{"formula": "WMoSi2C4", "sg": "P3m1", "xc": "r2SCAN meta-GGA", "mean atomic volume [A^3/atom]": 11.5}
{"formula": "In2NSb", "sg": "No. 160", "xc": "vdW-DF-C09", "mean atomic volume [A^3/atom]": 24.3}
{"formula": "Sc4IrPd3", "sg": "No. 123", "xc": "vdW-DF3-opt1", "remark": "doubtful", "N(E) within ~0.2 eV of EF [states/eV per atom]": 0.568}
{"formula": "D019 WIr3", "sg": "P63/mmc", "xc": "AM05", "heat of formation [eV per atom]": -0.37}
{"formula": "Nb3W5", "sg": "No. 229", "xc": "r²SCAN+rVV10", "mean atomic volume [A^3/atom]": 16.4}
{"formula": "Ag3BiS4", "sg": "No. 121", "xc": "DFT-LDA", "N(E) within ~0.2 eV of EF [states/eV per atom]": 0.536}
{"formula": "Fr2NbSeI4Cl", "sg": "No. 107", "xc": "GGA-PBEsol", "conduction-band effective mass [m_0]": 0.71}
{"formula": "SrMgZnGa2", "sg": "No. 119", "case": "at a pressure of 4 GPa", "xc": "HSE06 hybrid DFT", "remark": "without LO-TO splitting", "highest Γ-point phonon frequency [cm^-1]": 266}
{"formula": "PdCu7", "sg": "No. 225", "xc": "GFN1-xTB (tight binding)", "mean atomic volume [A^3/atom]": 13.9}
{"formula": "LiAuF4", "sg": "No. 12", "xc": "TASK", "calculated Eg [eV]": 2.68}
{"formula": "AuNi2Si", "sg": "I4/mcm", "xc": "HSE06 hybrid DFT", "remark": "doubtful: it includes the strain energy of another functional's geometry", "heat of formation [eV per atom]": -0.20}
{"formula": "LiMgBN2", "sg": "I-4m2", "xc": "PBEsol on HSE06 bands + spin-orbit coupling", "isotropic average of the electron mobility at T = 300 K [cm2/V·s]": 152.3, "electron mobility perpendicular to the c axis at 300 K [cm2/V·s]": 165.5, "electron mobility along the c axis at 300 K [cm2/V·s]": 125.9}